Simulation summary

DFT-LDA predicts that a neutral Zn vacancy (site 2 of 3) in Mg2Zn5Te7 (Imm2) (28-atom cell) has a theoretical largest eigenvalue gap in the neighborhood of the Fermi level of 1.113 eV and a theoretical energy separation between the highest filled and lowest empty states of 0.000 eV. DFT (PBEsol) predicts that neutral phosphorus on the aluminum site (PAl) (site 5 of 5) in InAl5P2Sb4 (P1) (supercell of 36 atoms) has a theoretical largest eigenvalue gap in the neighborhood of the Fermi level of 0.546 eV and a theoretical energy separation between the highest filled and lowest empty states of 0.546 eV. DD-RSH-CAM predicts that neutral magnesium on the zinc site (MgZn) in MgZn2Te3 (I-4m2) (supercell of 30 atoms) has a theoretical largest eigenvalue gap in the neighborhood of the Fermi level of 2.930 eV and a theoretical energy separation between the highest filled and lowest empty states of 2.930 eV. DFT-LDA predicts that Si substituting for Al (site 4 of 4) in In2GaAl4P7 (Cm) (1 in 8) has a theoretical largest eigenvalue gap in the neighborhood of the Fermi level of 1.329 eV and a theoretical energy separation between the highest filled and lowest empty states of 0.000 eV. DFT-LDA gives a gold substitutional on lead (AuPb) in galena (PbS) (1 out of 16) a theoretical largest eigenvalue gap in the neighborhood of the Fermi level of 0.396 eV and a theoretical energy separation between the highest filled and lowest empty states of 0.000 eV. In the lab, undoped PbS (Fm-3m) shows a band gap of 0.4 eV (298 K). CAM-B3LYP gives a nickel substitutional on silicon (NiSi) in HP3-SiS2 (1 out of 8) (remark: doubtful) a theoretical largest eigenvalue gap in the neighborhood of the Fermi level of 3.659 eV. r2SCAN+D3(BJ) gives a neutral As-on-Al antisite in Ga6AlBAs8 (Pm) (64-atom cell) (remark: doubtful) a theoretical largest eigenvalue gap in the neighborhood of the Fermi level of 0.524 eV. r2SCAN meta-GGA gives Si substituting for Al in H6AlO4I (C2/c) (1 in 4) a theoretical largest eigenvalue gap in the neighborhood of the Fermi level of 4.458 eV and a theoretical energy separation between the highest filled and lowest empty states of 0.000 eV. HSE06 hybrid DFT predicts that a neutral native gallium interstitial (Ga_{i}) in Ga3AlSb4 (P-4m2) (supercell of 32 atoms) has a theoretical largest eigenvalue gap in the neighborhood of the Fermi level of 0.863 eV and a theoretical energy separation between the highest filled and lowest empty states of 0.000 eV. optB88-vdW predicts that monoclinic ZrO2 (P21/c) has a theoretical largest eigenvalue gap in the neighborhood of the Fermi level of 3.636 eV and a theoretical energy separation between the highest filled and lowest empty states of 3.636 eV. Experimentally, it has a band gap of 5.83 eV (monoclinic, direct). r2SCAN meta-GGA predicts that K8BC7 (P2) (large pair separation) (remark: doubtful) has a theoretical largest eigenvalue gap in the neighborhood of the Fermi level of 1.641 eV. HSE06 hybrid DFT predicts that Cd5ZnSeTe5 (Cm) has a theoretical largest eigenvalue gap in the neighborhood of the Fermi level of 1.288 eV and a theoretical energy separation between the highest filled and lowest empty states of 1.288 eV. LC-ωPBE gives RhCo3Sb12 (R-3) a theoretical largest eigenvalue gap in the neighborhood of the Fermi level of 4.066 eV and a theoretical energy separation between the highest filled and lowest empty states of 4.066 eV. TM gives rhombohedral LiNbO3 (R3c) a theoretical largest eigenvalue gap in the neighborhood of the Fermi level of 3.749 eV and a theoretical energy separation between the highest filled and lowest empty states of 3.749 eV. In the lab, LiNbO3 (R3c) shows a band gap of 4.0 eV (trigonal). DFT-LDA predicts that a platinum substitutional on silicon (PtSi) (site 1 of 2) in SiO2 (P212121) (12.5% Pt doping) has a theoretical largest eigenvalue gap in the neighborhood of the Fermi level of 3.100 eV and a theoretical energy separation between the highest filled and lowest empty states of 0.197 eV. Measurements on undoped SiO2 (phase not stated) find a band gap of 8.95 eV. HSE12 gives a ruthenium substitutional on silicon (RuSi) in chalcopyrite ZnSiAs2 (1 out of 8) a theoretical largest eigenvalue gap in the neighborhood of the Fermi level of 1.400 eV and a theoretical energy separation between the highest filled and lowest empty states of 1.400 eV. When undoped ZnSiAs2 (chalcopyrite, I-42d) is measured, the band gap is 1.7 eV (298 K).